Calculated properties

Al₂Ga₂GeO₈ in No. 12 | SevenNet-l3i5 (machine-learned potential) | G_VRH 77.59 GPa | modulus of elasticity (Hill average) 200.3 GPa | largest normal-mode wavenumber at the simulation cell's Brillouin-zone center 836.6 cm⁻¹ | energy of mixing ΔE_mix (reference states: Ga₄GeO₈ and Al₄GeO₈, both in space group C2/m) 12.25 meV per atom | polycrystalline Poisson's ratio ν (Hill average) 0.291 | speed of sound (longitudinal, polycrystalline) 7.549 km/s
B₆MoTa₃W₂ in No. 5 | PET-OMat-S (machine-learned potential) | G_VRH 192.0 GPa | modulus of elasticity (Hill average) 473.2 GPa | largest normal-mode wavenumber at the simulation cell's Brillouin-zone center 659.5 cm⁻¹ | energy of mixing ΔE_mix (reference states: TaMoB₂ and TaWB₂, both in space group Amm2) -1.972 meV per atom | polycrystalline Poisson's ratio ν (Hill average) 0.232 | speed of sound (longitudinal, polycrystalline) 6.358 km/s
BaCaO₈Sn₃ in No. 8 | rigid-ion Morse (force field) | G_VRH 38.22 GPa | modulus of elasticity (Hill average) 101.1 GPa | polycrystalline Poisson's ratio ν (Hill average) 0.323 | speed of sound (longitudinal, polycrystalline) 5.117 km/s | transverse wave speed cT in a polycrystalline solid 2.617 km/s | Debye temperature derived from elastic moduli 352.8 K
Ge₃Hf₄Si in No. 6 | PET-OMat-S (machine-learned potential) | G_VRH 64.09 GPa | modulus of elasticity (Hill average) 164.9 GPa | largest normal-mode wavenumber at the simulation cell's Brillouin-zone center 337.8 cm⁻¹ | energy of mixing ΔE_mix (reference states: HfSi and HfGe, both in space group Pnma) 7.074 meV per atom | polycrystalline Poisson's ratio ν (Hill average) 0.287 | speed of sound (longitudinal, polycrystalline) 4.424 km/s